- Fe2MnNiB4 (space group Pm), 1 + 1 superlattice: DFT (PBEsol) avg. distance from Ni to its 7 NNs 2.128 Å, avg. distance from Mn to its 7 NNs 2.140 Å